First-principles data

r2SCAN ΔSCF on r2SCAN+rVV10 geometries run on amorphous SiO2 bearing 4.1 silicon-bound CH3 groups per square nanometer, C atom (in a molecule with no bond to the surface; bonded to 3 F and C; one of 2 alike) of intact adsorbed hexafluoroacetylacetone (enol), surface coverage 0.69 nm⁻² (remark: not checked against measurements; one small patch, and a learned potential made the glass; at best metastable, as a reacted form is lower) finished: C 1s BE shift relative to the free Hhfac molecule (C bonded to 3 F and C), 2-atom average = -1.35 eV, initial-state part of the C 1s shift (relative to C bonded to 3 F and C in gaseous Hhfac, a mean over 2 such atoms) = -0.53 eV, final-state (screening) part of the C 1s shift (relative to C bonded to 3 F and C in gaseous Hhfac, a mean over 2 such atoms) = -0.82 eV